At the HSE06-D3(BJ)//r2SCAN+rVV10 level, the etch step *YF2 + *O + HF(g) + H2O(g) → *YF2-F + *O-H + H2O(g) (HF splitting its H-F bond over YF2 and O, with H2O as the proton's relay) on fluorinated bixbyite Y2O3(111), with 9.3 F per nm² (at a site with one Y that starts bonded to O at 2.20, O at 2.22, O at 2.28, O at 2.33, F at 2.29 and F at 2.38 Å, 1.94 nm² cell) (remark: not checked against measurements; no saddle was found; the barrier from the intact adsorbed state is unknown; the surface has many forms, and lower ones may exist) shows a largest forward energy span between any two states of the reaction profile, including desorption of 0.58 eV.

At the RPBE on rescaled rev-vdW-DF2 geometries level, inward diffusion of F at the Ru/Si-terminated CsCl-type RuSi(110) surface (the most weakly bound atom of an adsorbed layer of 9.6 F atoms/nm² (7 per cell), with the others left on the surface, from its most stable site on the surface to that up to 2.15 Å deep) (remark: not checked against measurements; metastable, as a structure with another adatom moved lies lower; the saddle leads to a state with a displaced host atom) shows an overall barrier height excluding zero-point energy of 3.84 eV.

At the RPBE//r2SCAN+rVV10 level, the etch step *GeF2 + *O + HF(g) + HF(g) → *GeF2-F + *O-H + HF(g) (HF splitting its H-F bond over GeF2 and O, with a second HF as the proton's relay) on fluorinated rutile GeO₂(110) with 5.6 terminal and 5.6 bridging F per nm² (initial-state d(Ge–O) = 1.84, 1.84, 1.86, 1.86 Å, d(Ge–F) = 1.92, 1.92 Å, 1.07 nm² surface cell) (remark: not checked against measurements; other bonds change too; sensitive to the slab's thickness) shows a largest forward energy span between any two states of the reaction profile, including desorption of 2.61 eV.

At the ωB97M-V//r2SCAN+rVV10 level, the ligand transfer F* + HCl → Cl* + HF, which hands Cl to a top Y atom (originally bonded to 8 F) on YF3(010) (1.66 nm² cell) (remark: r2SCAN+rVV10 missed its lab check on barriers; a lower path may exist; a more strongly bound state lies off this path) shows an effective activation energy Ea,eff (largest uphill climb from any state to a later one, desorption included) of 0.61 eV.

At the RPBE//r2SCAN+rVV10 level, the ligand transfer F* + BCl3 → Cl* + BFCl2, which hands Cl to a top Sc atom (originally bonded to 5 F) on fivefold-coordinated site on ScF₃(100) (1.62 nm^2 surface supercell) (remark: r2SCAN+rVV10 missed its lab check on barriers; a higher saddle may lie on the way; a lower path may exist; a more strongly bound state lies off this path) shows an effective activation energy Ea,eff (largest uphill climb from any state to a later one, desorption included) of 0.27 eV.

At the RPBE on rescaled rev-vdW-DF2 geometries level, inward diffusion of N at the Rh(100) surface (the most weakly bound atom of an adsorbed layer of 10.4 N atoms/nm² (6 per cell), with the others left on the surface, from its most stable site up to 2.15 Å deep to that 2.15 to 4.3 Å deep) (remark: not checked against measurements; a whole plane shifted sideways, so it may depend on the slab's size; metastable, as a structure with one of the layer's atoms under the surface lies lower) shows an overall barrier height excluding zero-point energy of 0.78 eV.

According to RPBE//r2SCAN+rVV10, the reaction O-AlMeCl* + H2O2 → O-AlCl(OMe)* + H2O (oxidant's insertion; following O-H* + AlMe2Cl → O-AlMeCl* + CH4; the grafted Al is bonded to one O and two OH of the surface) on hydroxylated α-Al₂O₃(0001) with 15.3 bridging OH per nm² (slab area 1.37 nm² per cell) (remark: not checked against measurements) has a maximum rise in energy from any state to a later one on the full reaction and desorption profile of 0.47 eV.

According to r2SCAN+rVV10 on rescaled rev-vdW-DF2 geometries, inward hopping of P at the Al termination of Al₃Ti(110) (θ_P = 1.4 atoms/nm², lowest surface minimum → lowest subsurface minimum ≤ 2.15 Å deep) (remark: not checked against measurements; the saddle leads to a state with a displaced host atom) has an overall barrier height excluding zero-point energy of 2.02 eV.

At the HSE06-D3(BJ)//r2SCAN+rVV10 level, the ligand transfer Cl* + SiI(CH3)3 → I* + SiCl(CH3)3, which hands I to a top Mg atom (originally bonded to 5 Cl) on MgCl2(10-14) (1.56 nm² cell) (remark: r2SCAN+rVV10 missed its lab check on barriers; includes a rearrangement after desorption) shows an effective activation energy Ea,eff (largest uphill climb from any state to a later one, desorption included) of 1.19 eV.

According to HSE06-D3(BJ)//r2SCAN+rVV10 with a CCSD(T) cluster correction, the reaction GeCl3* + H* → GeCl2* + HCl(g) (elimination from an adsorbed fragment; the group's Cl leaves with the other site's H) at the two atoms of one dimer (Si-GeCl3 and Si-H) on otherwise H-covered Si(001)-2×1 (2.36 nm² cell) (remark: not checked against measurements; the path ends above the lowest product, and the step's own rise may be far lower; the path's product lies well above the lowest; the saddle may be that of another motion) has a maximum rise in energy from any state to a later one on the full reaction and desorption profile of 3.25 eV.

At the HSE06-D3(BJ)//r2SCAN+rVV10 level, the reaction O-Sb(OEt)2* + Te(SiMe3)2 → O-Sb(OEt)(Te(SiMe3))* + SiMe3(OEt) (ligand swap with a co-reactant; following O-H* + Sb(OEt)3 → O-Sb(OEt)2* + EtOH; the grafted Sb is bonded to one O of the surface) on SiO₂(101) surface (α-cristobalite) bearing 4.9 OH/nm² as single silanols (periodic surface cell, 1.63 nm²) (remark: not checked against measurements; includes a rearrangement after desorption) shows a maximum uphill energy along the full pathway through desorption, from any state to any later one of 0.93 eV.

According to r2SCAN+rVV10 on rescaled rev-vdW-DF2 geometries, inward diffusion of Cl at the Al/Ru-terminated RuAl(110) surface (1.3 Cl atoms/nm², from its most stable site on the surface to that 2.15 to 4.3 Å deep) (remark: not checked against measurements; the slab may have a lower magnetic state; the saddle leads to a state with a displaced host atom) has an overall barrier height excluding zero-point energy of 7.24 eV.

At the r2SCAN+rVV10 level, the reaction O-H* + Si(OEt)4 → O-Si(OEt)3* + EtOH (first ligand exchange) on hydroxylated monoclinic HfO₂(1̄11) surface with terminal and bridging OH densities of 2.3 and 2.3 nm⁻², respectively (periodic surface cell, 1.31 nm²) (remark: this method missed its lab check on barriers; the path ends above the lowest product, and the step's own rise may be far lower) shows a maximum uphill energy along the full pathway through desorption, from any state to any later one of 0.94 eV.

According to r2SCAN+rVV10, the ligand transfer F* + SiBr4 → Br* + SiFBr3, which hands Br to a top In atom (originally bonded to 6 F) on InF3(01-12) (1.17 nm² cell) (remark: this method missed its lab check on barriers; a more strongly bound state lies off this path) has an effective activation energy Ea,eff (largest uphill climb from any state to a later one, desorption included) of 0.28 eV.

According to RPBE//r2SCAN+rVV10, the ligand transfer F* + SiHCl(CH3)2 → Cl* + SiHF(CH3)2, which hands Cl to a top Al atom (originally bonded to 4 F and 2 O) on a-AlOF (1.39 nm^2 surface supercell) (remark: r2SCAN+rVV10 missed its lab check on barriers; a more strongly bound state lies off this path; one site of one small amorphous model; the starting site has a lower form) has an effective activation energy Ea,eff (largest uphill climb from any state to a later one, desorption included) of 1.58 eV.

At the RPBE//r2SCAN+rVV10 level, the etch step *TaBr2 + *Br → TaBr3(g) (the Ta is an adatom, and takes Br from the terrace) on (110) surface of tantalum carrying 3.3 Br per nm² on the terrace (1.23 nm^2 surface supercell) (remark: not checked against measurements; other bonds change too; the open-shell product is less sure) shows an effective activation energy Ea,eff (largest uphill climb from any state to a later one, desorption included) of 3.84 eV.